{"compound": "AlSbO4", "space_group": "I41md, No. 109", "method": "r²SCAN", "crystal density [g/cm^3]": 5.76, "ΔE vs. competing phases [meV atom⁻¹]": -110, "atomisation energy per atom [eV per atom]": 5.23}
{"compound": "Sn2BeNb3Ta3", "space_group": "P-62m, No. 189", "method": "r²SCAN", "crystal density [g/cm^3]": 10.91, "ΔE vs. competing phases [meV atom⁻¹]": 28, "atomisation energy per atom [eV per atom]": 6.07, "Fermi-level density of states [per eV per atom]": 0.38}
{"compound": "Th2YC", "space_group": "P-3m1, No. 164", "system": "spin polarisation off", "method": "r²SCAN", "crystal density [g/cm^3]": 8.59, "atomisation energy per atom [eV per atom]": 6.06, "Fermi-level density of states [per eV per atom]": 1.425}
{"compound": "CsBrCl4", "space_group": "P63/mmc, No. 194", "method": "r²SCAN", "crystal density [g/cm^3]": 2.81, "ΔE vs. competing phases [meV atom⁻¹]": 26, "atomisation energy per atom [eV per atom]": 2.06}
{"compound": "NbP2O7", "space_group": "P-1", "method": "r²SCAN", "crystal density [g/cm^3]": 2.80, "ΔE vs. competing phases [meV atom⁻¹]": 141, "atomisation energy per atom [eV per atom]": 5.67}
{"compound": "NbBiSe2", "space_group": "P-6m2, No. 187", "method": "r2SCAN+rVV10", "crystal density [g/cm^3]": 8.34, "ΔE vs. competing phases [meV atom⁻¹]": 97, "atomisation energy per atom [eV per atom]": 4.34, "Fermi-level density of states [per eV per atom]": 0.46}
{"compound": "γ-TiH", "space_group": "P42/mmc, No. 131", "method": "r²SCAN", "crystal density [g/cm^3]": 4.10, "ΔE vs. competing phases [meV atom⁻¹]": -11, "Fermi-level density of states [per eV per atom]": 0.43}
{"compound": "Bi2Ba2O2S3", "space_group": "C2/m, No. 12", "method": "r²SCAN", "crystal density [g/cm^3]": 6.06, "ΔE vs. competing phases [meV atom⁻¹]": 4, "atomisation energy per atom [eV per atom]": 4.29}
{"compound": "MgCa2TeO6", "space_group": "R-3, No. 148", "method": "r²SCAN", "crystal density [g/cm^3]": 4.65, "ΔE vs. competing phases [meV atom⁻¹]": 21, "atomisation energy per atom [eV per atom]": 5.05}
{"compound": "Co2Ni2Be3Ge", "space_group": "R-3m", "method": "r²SCAN", "crystal density [g/cm^3]": 7.32, "ΔE vs. competing phases [meV atom⁻¹]": 31, "atomisation energy per atom [eV per atom]": 4.56, "Fermi-level density of states [per eV per atom]": 0.24}
{"compound": "AuCuPd2Y4", "space_group": "I4/mmm, No. 139", "method": "r²SCAN", "crystal density [g/cm^3]": 7.93, "ΔE vs. competing phases [meV atom⁻¹]": 44, "atomisation energy per atom [eV per atom]": 4.72, "Fermi-level density of states [per eV per atom]": 0.67}
{"compound": "CaK6TeSe3", "space_group": "P63mc, No. 186", "method": "r2SCAN+rVV10", "crystal density [g/cm^3]": 2.67, "ΔE vs. competing phases [meV atom⁻¹]": 22, "atomisation energy per atom [eV per atom]": 3.11}
{"compound": "Bi2ZnBa2", "space_group": "Ibam, No. 72", "method": "r2SCAN+rVV10", "crystal density [g/cm^3]": 6.76, "ΔE vs. competing phases [meV atom⁻¹]": -35, "atomisation energy per atom [eV per atom]": 3.18}
{"compound": "Zn4NaSb3", "space_group": "P63/mmc, No. 194", "method": "r²SCAN", "crystal density [g/cm^3]": 5.44, "ΔE vs. competing phases [meV atom⁻¹]": 9, "atomisation energy per atom [eV per atom]": 2.01, "Fermi-level density of states [per eV per atom]": 0.04}
{"compound": "InPd4LiSi", "space_group": "P4/mmm, No. 123", "method": "GGA-PBEsol", "crystal density [g/cm^3]": 9.02, "Fermi-level density of states [per eV per atom]": 0.23}
{"compound": "AlV2C MAX phase", "method": "r2SCAN+rVV10", "crystal density [g/cm^3]": 4.97, "ΔE vs. competing phases [meV atom⁻¹]": -41, "atomisation energy per atom [eV per atom]": 5.93, "Fermi-level density of states [per eV per atom]": 0.58, "expt.": "density = 4.81 g/cm³ (polycrystal)"}
{"compound": "CdScP8", "space_group": "P-1, No. 2", "method": "GGA-PBEsol", "crystal density [g/cm^3]": 3.46, "Fermi-level density of states [per eV per atom]": 0.25}
{"compound": "KGeCl2F", "space_group": "P21/m, No. 11", "method": "r2SCAN+rVV10", "crystal density [g/cm^3]": 2.49, "ΔE vs. competing phases [meV atom⁻¹]": 66, "atomisation energy per atom [eV per atom]": 3.58}
{"compound": "VNbO2Br4", "space_group": "C2, No. 5", "method": "r2SCAN+rVV10", "crystal density [g/cm^3]": 4.59, "ΔE vs. competing phases [meV atom⁻¹]": 94, "atomisation energy per atom [eV per atom]": 4.59}
{"compound": "CaKBr3", "space_group": "Cmcm, No. 63", "method": "r2SCAN+rVV10", "crystal density [g/cm^3]": 3.37, "ΔE vs. competing phases [meV atom⁻¹]": -20, "atomisation energy per atom [eV per atom]": 3.72}
{"compound": "Co2LaB2", "space_group": "I4/mmm, No. 139", "method": "r2SCAN+rVV10", "crystal density [g/cm^3]": 7.08, "ΔE vs. competing phases [meV atom⁻¹]": -50, "atomisation energy per atom [eV per atom]": 5.80, "Fermi-level density of states [per eV per atom]": 0.40}
{"compound": "Li2NaBr3", "space_group": "Cmc21, No. 36", "method": "r²SCAN", "crystal density [g/cm^3]": 2.76, "ΔE vs. competing phases [meV atom⁻¹]": 30, "atomisation energy per atom [eV per atom]": 3.10}
{"compound": "SnPtTh", "space_group": "F-43m, No. 216", "method": "r²SCAN", "crystal density [g/cm^3]": 11.55, "atomisation energy per atom [eV per atom]": 6.14}
{"compound": "Pb2Hg2TmNa3", "space_group": "R-3m, No. 166", "method": "r²SCAN", "crystal density [g/cm^3]": 8.49, "Fermi-level density of states [per eV per atom]": 0.494}
{"compound": "InCdLi", "space_group": "P-6m2, No. 187", "method": "r²SCAN", "crystal density [g/cm^3]": 5.92, "ΔE vs. competing phases [meV atom⁻¹]": 42, "atomisation energy per atom [eV per atom]": 1.90, "Fermi-level density of states [per eV per atom]": 0.23}
{"compound": "ScO(OH)", "space_group": "P63mc", "method": "r2SCAN+rVV10", "crystal density [g/cm^3]": 3.11, "ΔE vs. competing phases [meV atom⁻¹]": 46, "atomisation energy per atom [eV per atom]": 5.87, "expt.": "ScO(OH) (orthorhombic, Cmcm): density = 3020 kg/m³, or 3.02 g/cm³"}
{"compound": "SbTeCl", "space_group": "Pnma", "method": "r2SCAN+rVV10", "crystal density [g/cm^3]": 5.27, "ΔE vs. competing phases [meV atom⁻¹]": 8, "atomisation energy per atom [eV per atom]": 2.76}
{"compound": "Rh2FeSc", "space_group": "Fm-3m, No. 225", "method": "r²SCAN", "crystal density [g/cm^3]": 8.57, "atomisation energy per atom [eV per atom]": 5.51, "Fermi-level density of states [per eV per atom]": 0.446}
{"compound": "Au3N", "space_group": "Pm-3m, No. 221", "method": "r²SCAN", "crystal density [g/cm^3]": 12.80, "ΔE vs. competing phases [meV atom⁻¹]": 836, "atomisation energy per atom [eV per atom]": 2.93}
{"compound": "NiLiSb", "space_group": "P63/mmc, No. 194", "method": "r²SCAN", "crystal density [g/cm^3]": 5.98, "atomisation energy per atom [eV per atom]": 3.33, "Fermi-level density of states [per eV per atom]": 0.477}
{"compound": "Ti4AlN5", "space_group": "R3m, No. 160", "method": "r²SCAN", "crystal density [g/cm^3]": 4.95, "ΔE vs. competing phases [meV atom⁻¹]": 45, "atomisation energy per atom [eV per atom]": 6.46, "Fermi-level density of states [per eV per atom]": 0.34}
{"compound": "K2SiTe3", "space_group": "C2/m, No. 12", "method": "r2SCAN+rVV10", "crystal density [g/cm^3]": 3.60, "atomisation energy per atom [eV per atom]": 3.12}